Calculated properties

Calculations on an isolated neutral Si–Cd atom pair (lowest electronic state found) with scalar-relativistic r2SCAN yield an energy of the second-lowest electron configuration found relative to the lowest at r = 0.8 Å of 0.71 eV, an energy of the second-lowest electron configuration found relative to the lowest at r = 0.9 Å of 0.64 eV, an energy of the second-lowest electron configuration found relative to the lowest at r = 1 Å of 0.05 eV, an energy of the second-lowest electron configuration found relative to the lowest at r = 1.1 Å of 0.47 eV, an energy of the second-lowest electron configuration found relative to the lowest at r = 1.2 Å of 0.77 eV and an energy of the second-lowest electron configuration found relative to the lowest at r = 1.3 Å of 1 eV.
Calculations on an isolated neutral Fe–Sr atom pair (lowest electronic state found) with scalar-relativistic r2SCAN yield an energy of the second-lowest electron configuration found relative to the lowest at r = 1.4 Å of 0.43 eV, an energy of the second-lowest electron configuration found relative to the lowest at r = 1.5 Å of 0.16 eV, an energy of the second-lowest electron configuration found relative to the lowest at r = 1.6 Å of 0.71 eV, an energy of the second-lowest electron configuration found relative to the lowest at r = 1.8 Å of 0.46 eV, an energy of the second-lowest electron configuration found relative to the lowest at r = 2 Å of 0.52 eV and an energy of the second-lowest electron configuration found relative to the lowest at r = 2.2 Å of 0.07 eV.